Compound	Symmetry	System	Theory	Remark	Result	experiment
ordered Hf0.5Zr0.5Zn	P4/mmm, no. 123	neutral Hf vacancy (VHf), 32-site supercell	HSE06	-	calculated HOMO-LUMO energy gap ΔE_HL 0.000 eV	-
Hf4NiSi	P4/mcc, no. 124	-	PBEsol	-	minimum optical phonon frequency ω_min at the Γ point (imaginary modes negative) 84.73 cm^-1	-
Pd4Zn2GaSn	P4/mmm	neutral Zn vacancy (14-fold site), 32-atom cell	r2SCAN	-	mean radial displacement of the defect's first coordination shell (positive outward) 0.005 angstrom; maximum atomic displacement in the host lattice 0.207 angstrom	-
ordered Cd0.6Hg0.4Te	Imm2, no. 44	(100) face, film thickness 6.9 Å	HSE06	-	ionization potential (IP) 5.55 eV	-
wurtzite indium nitride	P6_3mc, no. 186	substitutional Mo on the In site (MoIn), 1/18 substitution	r2SCAN	-	substitution energy E_sub 0.66 eV	-
MoMnFeAl	F-43m, no. 216	(110) face, film thickness 4.1 Å	r2SCAN	doubtful	density of states N(E) averaged over approximately E_F ± 0.2 eV 0.253 states/eV per atom; spin polarisation in the vicinity of the Fermi level -1.85 %; largest single-site spin moment (m_max) 3.510 Bohr magnetons	-
baddeleyite-type TiO2	P21/c	Na substituting for Ti, 1 in 8	HSE06	-	calculated HOMO-LUMO energy gap ΔE_HL 1.607 eV; total magnetization of the cell 3 Bohr magnetons; largest single-site spin moment (m_max) 0.728 Bohr magnetons	-
CaCu2Al2	P4/nmm, no. 129	-	AM05	-	V/N 17.6 Å³/atom	-
ordered Ta0.25Nb0.75Cr2	P-4m2, no. 115	-	PET-OMat-S (machine-learned potential)	-	formation energy -0.07 eV/atom	-
EuHg	Pm-3m	(110) surface, 13.4 Å film	HISS	-	calculated energy gap 0.00 eV	-
Mg3ZrPt2	Pmc2_1, no. 26	neutral Mg-on-Pt antisite defect (MgPt) (next to 5 Mg and 4 Zr), 24-atom supercell, referenced to the pure elements	r2SCAN	-	formation enthalpy 3.28 eV	-
ScAl2Si	P4/mmm, no. 123	substitutional Sn on the Al site (SnAl), 1/16 substitution	TM	doubtful: it includes the strain energy of another functional's geometry	substitution energy E_sub 0.28 eV	-
Ca2Pt3Sn	R-3m	Al substituting for Pt, 1 in 12	HSE06	-	density of states N(E) averaged over approximately E_F ± 0.4 eV 0.371 states/eV per atom	-
cadmium fluoride	P4_2/mnm, no. 136	(110) face, film thickness 14.5 Å	BEEF-vdW	-	ionization potential (IP) 8.43 eV	CdF2 (Fm-3m): ionisation energy 11.7 eV (photoemission threshold, UPS)
Pd5SnSe2	I4/mmm	sheet, 1 layer	rVV10	doubtful	density of states N(E) averaged over approximately E_F ± 0.2 eV 0.522 states/eV per atom	-
MnPt5	C2/m	-	PBEsol	-	a-axis length 4.765 angstrom; unit-cell parameter b 8.288 angstrom; unit-cell edge length c 4.747 angstrom	-
Zr5TeS3	Cm, no. 8	-	PBEsol	-	formation energy -1.28 eV/atom	-
V2TiO5	Cmcm	(001) surface, 14.6 Å film	PBEsol	-	magnetization M 0.50 μB per atom	-
Ca2BiF	P21/c	(001) surface, 10.3 Å film	HISS	doubtful: it includes the strain energy of another functional's geometry	specific surface energy 0.34 J m-2	-
Y3Cu2Al	P4/mmm	-	SevenNet-0 (machine-learned potential)	-	V/N 22.0 Å³/atom	-
hexagonal magnesium diboride	-	substitutional Bi on the Mg site (BiMg), x_Bi = 4.17%	r2SCAN	-	density of states N(E) averaged over approximately E_F ± 0.4 eV 0.212 states/eV per atom	-
Sn2SiTe3S	Cm, no. 8	-	PET-OMat-S (machine-learned potential)	-	highest Gamma-point phonon wavenumber of the calculated cell 435.7 cm^-1	-
LaY3Te4	Cmmm, no. 65	neutral La vacancy (VLa), 32-site supercell	r2SCAN	-	mean radial displacement of the defect's first coordination shell (positive outward) -0.114 angstrom; maximum atomic displacement in the host lattice 0.117 angstrom	-
Co2PdNi	P-6m2, no. 187	(11-20) face, film thickness 5.1 Å	PBEsol	-	density of states N(E) averaged over approximately E_F ± 0.2 eV 1.254 states/eV per atom; spin polarisation in the vicinity of the Fermi level -75.15 %; largest single-site spin moment (m_max) 1.959 Bohr magnetons	-
Al3PAs2	Pm, no. 6	neutral As vacancy (VAs) (site 3 of 4), 48-site supercell	LDA	-	total magnetization of the cell 1 Bohr magnetons; largest single-site spin moment (m_max) 0.371 Bohr magnetons	-
palladium silicide	P31m, no. 157	substitutional Bi on the Pd site (BiPd) (4-fold site), 1/18 substitution	r2SCAN-L	doubtful: it includes the strain energy of another functional's geometry	substitution energy E_sub 3.70 eV	-
ordered AlP0.5As0.5	Pca2_1, no. 29	(100) face, film thickness 10.2 Å	HSE06	-	E_vac − E_CBM 4.01 eV	-
Pt3PdTe8	C2/m, no. 12	substitutional S on the Te site (STe) (site 1 of 3), 1/24 substitution	r2SCAN	-	density of states N(E) averaged over approximately E_F ± 0.4 eV 0.371 states/eV per atom	-
CsBiSTe	R3m	(11-20) surface, 6.5 Å film	PBEsol	-	specific surface energy 0.36 J m-2	-
K2PdS2	Pbam, no. 55	(100) face, film thickness 10.2 Å	HSE06	-	E_vac − E_CBM 3.13 eV	-
2H-molybdenum diselenide	-	substitutional vanadium on the Mo site, x_V = 25%	r2SCAN+D3(BJ)	-	total magnetization of the cell 0.992 Bohr magnetons; largest single-site spin moment (m_max) 1.090 Bohr magnetons	-
K2AgAuS2	C2/m	(100) surface, 12.1 Å film	LAK	-	E_vac − E_CBM 1.97 eV	-